| formula | case | theory | remark | shortest nonbonded distance from S of the adsorbed species to H of the substrate surface [Å] |
|---|---|---|---|---|
| BuSH adsorbed on amorphous SiO2 with 2.1 OSiMe3 and 2.1 OH per nm² | adsorbed without dissociation, 0.69/nm² | r2SCAN+rVV10 | one small patch, and a learned potential made the glass; the surface is metastable, as it has a lower form | 2.71 |
| HexSH adsorbed on Si(100)-(2×1), with one H on each dimer atom | adsorbed without dissociation, 0.85/nm² | r2SCAN+rVV10 | - | 2.75 |
| PhSH adsorbed on Si0.5Ge0.5(100)-(2×1), with one H on each dimer atom | adsorbed without dissociation, 0.82/nm² | r2SCAN+rVV10 | one random arrangement of the alloy | 2.85 |